Calculated properties

We ran CCSD(T)//ωB97X-D3(BJ) on the protonolysis reaction WCl₆(g) + CH₃CH₂OH(g) → W(CH₃CH₂O)Cl₅(g) + HCl(g) (remark: the same calculation in ωB97M-V missed its lab check on transition metals' reaction enthalpies) and found that its reaction enthalpy at 298 K is -74.5 kJ/mol. When Al substituting for Si at the coincidence interface of tetragonal MoSi₂(110) with Ti-terminated TiN(111) (A = 0.71 nm² per solute, coincidence lattice of 4:9 surface meshes, azimuthal rotation 0.1°, TiN strained by 0.9% and 0.6%) is calculated with GGA-PBEsol (remark: not checked against measurements; an idealized interface, with no sites tried inside the TiN), the segregation energy from a substitutional site in bulk MoSi2 (negative if bound) (most stable site) is 0.02 eV. When Si DB with Si_2O backbonding near the interface of Al₂O₃/SiO₂/Si(001) (0.5 Å into the Si from interface 1, the upper (001) face of Si against SiO2, total charge 0, reaction: Si• + H2 → Si-H + H) is calculated with HSE (remark: one path at one site in one model; the released atom ends up bonded, not free; this method missed its lab check), the energy of the initial state relative to the neutral dangling bond alone and H2 in the gas is 0.25 eV, the energy of the transition state relative to the neutral dangling bond alone and H2 in the gas is 1.11 eV and the energy of the final state relative to the neutral dangling bond alone and H2 in the gas is 0.32 eV. When the formation of Al(CH₃)₂* and CH₃* from Al(CH₃)₃* on the Al/Co-terminated (110) facet of CoAl already carrying 17.6 Co adatoms per nm² (periodic surface cell of 0.91 square nanometres) is calculated with r2SCAN+rVV10//rev-vdW-DF2 (remark: the same calculation in rev-vdW-DF2 missed its lab check on clean surfaces' barriers; the energy of spin polarization is rev-vdW-DF2's; no saddle, as the path falls straight to the products; the slab's lower magnetic state isn't used; a reactant or product has no intact minimum; DFT didn't follow the whole path; further bonds break past the saddle), the energy of the proposed path's top relative to the gas-phase reactant is -1.88 eV. We ran r2SCAN+rVV10 on an isolated Co adatom at the A step of stepped Pt(111) (square microfacet) (remark: the slab's magnetism may be an artefact) and found that its energy at the step's foot relative to the terrace is -1.041 eV. We ran r2SCAN molecular dynamics on one impact of a neutral 25 eV Kr atom on uncovered TiN(100) substrate (incidence angle 0° from the normal, aimed 0.1 Å from the highest Ti, line passing an Ti (depth 0.2 Å) at 0.10 Å and an N (depth 2.2 Å) at 0.10 Å, 0 K, depths below the host's topmost atom, negative if above) (remark: one trajectory, not a mean) and found that its kinetic energy of the slab (at 1.3 fs) is 0.00 eV, its kinetic energy of the slab (at 9.8 fs) is 0.00 eV, its kinetic energy of the slab (at 18.4 fs) is 0.00 eV, its kinetic energy of the slab (at 27 fs) is 0.01 eV, its kinetic energy of the slab (at 36.1 fs) is 0.79 eV and its kinetic energy of the slab (at 40.5 fs) is 4.38 eV. When the C–Sr complex (CO–SrHf) in m-hafnium(IV) oxide (charge -2, on the O site with 3 Hf at 2.04 to 2.14 Å, atom: Hf with 6 O at 1.97 to 2.49 Å and 1 C at 2.11 Å, 2.1 Å from the defect) is calculated with r2SCAN ΔSCF (remark: such values missed their lab check, which had only other elements; the frozen core may make Hf's shifts 10 to 20% too large), the core-level Hf 4f binding-energy shift (relative to the perfect crystal) is -1.38 eV, the initial-state part of the Hf 4f shift (relative to the perfect crystal) is -1.17 eV and the final-state (screening) part of the Hf 4f shift (relative to the perfect crystal) is -0.21 eV. When a near-interface V_O at Si(001)/SiO₂, interface model 2 (5.2 Å deep in a-SiO₂, measured from interface 1) is calculated with TASK (remark: one site in one model; shallow levels aren't counted), the stable charge across the gap of Si is 0.00 e.